We ran DFT-r2SCAN on a Ga atom (bonded to 4 O and 1 H; to 4 O without the defect; 1.80 Å from the defect) at interstitial H (charge -1; as H on metal; nearest metals Zn at 1.8 Å, Ga at 1.8 Å, In at 2.1 Å, In at 2.7 Å and Zn at 3.1 Å) in non-crystalline InGaZnO₄ (remark: such values missed their lab check; a learned potential made the glass; usually not the lowest form at this charge; the sign means little, as η is near 1) and found that its quadrupole coupling C_Q of ⁷¹Ga is 14.0 MHz and its field-gradient asymmetry η is 0.95.